OsOF2⁻ formation by gas-phase elimination of atomic F from OsOF3⁻
functional: ωB97M-V//ωB97X-D3(BJ)
remark: not checked against measurements
dissociation energy at 0 K: 4.68 eV

the gas-phase dissociation GeH2(NHMe2)⁻ (in loosely held pieces) → GeH2⁻ + HNMe2
functional: ωB97M-V//ωB97X-D3(BJ)
remark: not checked against measurements
dissociation energy at 0 K: 0.32 eV

glassy InGaZnO4, O atom (bonded to 1 In and 2 Ga; 3.39 Å from the defect) at an O vacancy holding two H (charge +2; as one H on metal and a hydroxyl; the missing O was bonded to 3 In and 1 Zn; nearest metals Zn at 1.7 Å, In at 2.2 Å, In at 2.3 Å, In at 2.5 Å and Zn at 3.0 Å)
functional: r2SCAN
remark: such values missed their lab check; a learned potential made the glass
¹⁷O quadrupole coupling constant (C_Q): 4.62 MHz
electric-field-gradient (EFG) asymmetry η: 0.51

Ti-doped tetragonal Hf0.5Zr0.5O2 (P42/nmc) with 12.5% of the cation sites substituted, relaxed lattice parameters and positions (zero stress), one Hf14Zr14Ti4O64 SQS, no configurational averaging
functional: LDA
remark: the same calculation in r2SCAN+rVV10 missed its lab check; the tetragonal cell is distorted, and is tetragonal only on average
mean static k value at fixed strain: 49.9
smallest eigenvalue of the static ε_r tensor at zero strain change: 20.4
intermediate principal low-frequency dielectric constant at constant strain, ionic plus electronic: 61.2
highest principal static relative permittivity at constant strain: 68.2

the aqueous conversion of [Zr(SO3)(OH)2(H2O)4] (dodecahedral, singlet, ligand bound by 2 O) to [Zr(SO3)(OH)2(H2O)3] (pentagonal bipyramidal, singlet, ligand bound by 2 O), balanced by liquid water; ligand, in any protonation state: sulfite
functional: PBE0-D3(BJ)/SMD//B3LYP-D4 with no outer waters
remark: not checked against measurements
standard Gibbs energy change at 25 °C: -29.1 kJ mol⁻¹

amorphous In-Ga-Zn oxide (In:Ga:Zn = 3:1:2), O atom (bonded to 1 In, 1 Ga and 1 Zn; 3.22 Å from the defect) at interstitial H (charge -1; as a hydroxyl; nearest metals Ga at 2.3 Å, In at 2.7 Å, In at 2.7 Å, Zn at 3.1 Å and In at 3.2 Å)
functional: r2SCAN
remark: not checked against measurements; a learned potential made the glass; metals trap two of the electrons, and in HSE06 such forms are almost never as stable as charge +1; includes a lasting rearrangement of the glass; without the cell's charged background, about 0.2 eV higher per unit of positive charge; with the core hole its sign may differ
O 1s binding energy shift in the initial-state approximation, relative to the O mean in the pristine film: -0.40 eV
initial-state O 1s core-level binding energy shift relative to the same atom in the defect-free structure: -0.06 eV

the reaction cyclo[C(CHCH)CHCHCHCHCH]* → cyclo[C(CHC)CHCHCHCHCH]* + H* on Ru(10-11)
functional: rev-vdW-DF2
remark: not checked against measurements
reaction energy with each species adsorbed separately: -0.43 eV

a random bcc W0.917Ru0.083 alloy
functional: r2SCAN
a-axis length: 3.158 Å
mean Ru-Ru bond distance: 2.950 Å
mean nearest-neighbour Ru-W distance: 2.743 Å
mean W-W bond distance: 2.733 Å

isolated slab of 4 cation layers cleaved from bulk α-Al2O3 (corundum, R-3c) along the (0001) plane, clean slab, indexed to a 4.8 × 4.8 × 13.0 Å bulk cell
functional: HSE06 on r2SCAN+rVV10 geometries
remark: not checked against measurements
surface energy γ (mean of both faces): 1.75 J/m²
energy relative to the bulk α (corundum, R-3c) phase: 532.0 meV per cation
magnitude of the vacuum-level step across the film: 0.00 eV

niobium arsenide (NbAs) (I41md, tetragonal), freestanding 1.18-nm-thick (001)-oriented thin film, 8 atomic layers thick, inequivalent surfaces, Nb-terminated top covered by an ordered chlorine overlayer at 8.3 atoms nm⁻²
functional: PBEsol on rescaled r2SCAN geometries
electronic density of states D(E_F) per atom of the conducting material: 0.503 states/(eV atom)

SiH3(NEt2) adsorbed on β-Si3N4(0001) with 6.0 NH2 and 6.0 NH per nm², adsorbed without dissociation, 0.67/nm²
functional: r2SCAN+rVV10
min. nonbonded d(Si···H), Si in adsorbate, H in surface: 2.93 Å
maximum change in Si–N bond length upon adsorption: -0.011 Å

gas-phase reaction Al(N(CH3)2)2(iPr-amd) → Al(CH3CH(CH2)NC(CH3)NCH(CH3)CH3)(N(CH3)2) + HN(CH3)2, iPr-amd: N,N'-diisopropylacetamidinate
functional: PBE0-D3(BJ)
remark: not checked against measurements
298 K enthalpy of reaction: 210.2 kJ mol⁻¹
ΔS_reaction (T = 298 K, P = 1 bar): 159 J/(mol K)

bromine loss from adsorbed MoBr4 (MoBr4* → MoBr3* + Br*) on the Mo/Si-terminated (110) slab of tetragonal MoSi2
functional: RPBE//rev-vdW-DF2
remark: this method puts whole depositions too far uphill
reaction energy with each species adsorbed separately: 0.20 eV

gaseous Nb(OH)3, name: trihydroxoniobium
functional: ωB97X-D3(BJ)
remark: a ground state's spin is unsure
energy of zero-point vibrations: 1.014 eV
lowest harmonic wavenumber ν̃_min: 98 cm-1
highest harmonic vibrational frequency: 4011 cm-1

aqueous cleavage of the Si-O bond of Si(OH)3-OGe(OH)3 (a cluster model of SiGe's oxide) by water (helped by H3PO4), with 3 extra explicit water molecules and 1 M etchant, via an associative route
functional: ωB97M-V/SMD//B3LYP-D4
remark: this method missed its lab check; in ωB97M-V/SMD it lies below a neighboring minimum, so is no barrier from that side
Gibbs energy of activation Δ‡G for TS1 measured from the isolated reactants (formation of the Si-O bond, 25 °C): 58.6 kJ mol⁻¹

amorphous HfO2 surface with an OH density of 6.7 nm⁻², H2O adsorbed on a full inhibitor layer of chlorotrimethylsilane (bound by SiMe3Cl + H* → SiC3H9* + HCl; 2.5 per nm²), 1.19 nm² surface unit cell
functional: transition-state theory on ωB97M-V//r2SCAN+rVV10
remark: r2SCAN+rVV10 missed its lab check on layers' densities and losses; one patch of a glass that a learned potential made
Arrhenius activation energy of molecular desorption at 250 °C: 0.92 eV
base-10 logarithm of the rate constant for desorption of the intact molecule in s⁻¹ at 150 °C: 5.6
base-10 logarithm of the rate constant for desorption of the intact molecule in s⁻¹ at 250 °C: 7.7
base-10 logarithm of the rate constant for desorption of the intact molecule in s⁻¹ at 350 °C: 9.1
base-10 logarithm of the rate constant for desorption of the intact molecule in s⁻¹ at 450 °C: 10.1